Computed values

crystal & space group & case & functional & theoretical band gap [eV] \\
\hline
TiVSe$_2$Te$_2$ & - & two-dimensional crystal, under an in-plane biaxial strain of -1% & DFT-LDA & 0.00 \\
Ta$_5$TiC$_6$ & C2/m, no. 12 & - & optB88-vdW & 0.00 \\
NbBSn$_2$ & R3m, no. 160 & - & WC & 0.00 \\
Cd$_4$Se$_2$STe & Pmm2, no. 25 & uniaxially strained by +3% along [100], zero transverse strain & r2SCAN+D3(BJ) & 0.87 \\
Na$_2$CuP & Cmcm, no. 63 & +2.4% uniaxial deformation along [100] & HSE & 1.36 \\
LaPb$_2$TaO$_6$ & Amm2, no. 38 & - & HSE & 3.86 \\
MgCaZnO$_3$ & P3m1, no. 156 & - & HSE03 & 3.31 \\
InGaPSb & Pm & - & GGA-PBEsol & 0.00 \\